Calculated properties

| compound | space group | system | theory | remark | result |
|---|---|---|---|---|---|
| hcp Pd | P63/mmc | - | DFT-LDA | - | lowest optical phonon frequency at Γ (imaginary shown as negative) 75.89 cm-1 |
| YF3 | Fm-3m | using the BiF3 cell parameters | mBJ | doubtful | electron effective mass 1.21 m_e |
| Bi2SeTe2 | - | sheet, +2% uniaxial strain in its plane, at right angles to a shortest lattice vector, other dimensions held | r²SCAN | - | orientationally averaged effective hole mass (harmonic average) 0.566 m_e |
| Sr2RuO2S2 | I4/mmm | (110)-plane biaxial strain: +1.5%, cell clamped out of plane | WC | - | electronic DOS in a window of about ±0.2 eV centered on the Fermi energy 0.495 states/eV per atom; spin polarization near the Fermi level -45.81 %; maximum spin magnetic moment on a single atom 1.259 μ_B |